DFT results

Task: estimate the r2SCAN result for Re₂RuO₆ (P4₂/mnm).
Answer: calculated E_gap 0.0 eV

Task: estimate the GW (G₀W₀@r2SCAN) result for CsHgF2 (P-4m2) (start: r²SCAN).
Answer: calculated E_gap 3.2 eV